First-principles data

Within r2SCAN+D4, the (11-20) facet of BaCdOPo (space group P63mc) (11.1 Å thick) is found to have an electron affinity (EA) of 2.77 eV.

A (11-20) film of MgSn2As2 (about 8 Å thick (on the ordered crystal's own axes), with Zn for the outermost Sn) was studied in DFT (r2SCAN), where its electron affinity (EA) equals 4.62 eV.